Computed values

DFT (PBE) run on SrAg4PbO4 [C2], +1.5% biaxial strain in the (010) plane finished: longest Ag bond length in the first coordination shell = 2.113 Å, strain along the (010) plane normal = -2.361 %
MS2 run on monoclinic TaNb2VO10 [Pm, no. 6] finished: me* = 1.80 mₑ
r2SCAN meta-GGA run on cubic CaHg3 [Pm-3m, no. 221] finished: D(E) averaged from about 0.2 eV below to about 0.2 eV above EF = 0.458 states/eV per atom, average Fermi velocity = 8.766 10⁵ m/s
DFT (PBEsol) run on YScTi2O6 [P-3m1] finished: formation energy per atom = -3.4 eV/atom